Simulation summary

crystal, symmetry, system, functional, "generalized coordinate change ΔQ, charge states 0/-1 [amu^½ Å]", maximum ionic displacement between the 0 and -1 charge states [Å]
monoclinic HfO2, "P21/c, #14", "F–vacancy complex (F_O–Vac_O), O sites with 4 Hf ligands, mean bond length 2.20 Å, and 3 Hf ligands, mean bond length 2.08 Å, net spin moment 1 μB when the charge is 0 and 0 μB when it is -1", r2SCAN, 1.87, 0.07